First-principles data

We ran r2SCAN on MgHfRhCu (F-43m) and found that its unscreened plasma energy of free electrons is 5.55 eV, its lowest plasmon is 13.59 eV, its plasmonic quality −ε1/ε2 at 633 nm is 0.00, its sunlight absorbed by an opaque piece is 39 %, its daylight through a 10 nm film is 45 % and its mean interband ε2 from 800 to 2500 nm is 32. We ran r2SCAN on LaScGa2Al2 (P-3m1) and found that its width of hyperbolic range is 0.00 eV and its mean interband ε2 from 800 to 2500 nm is 35.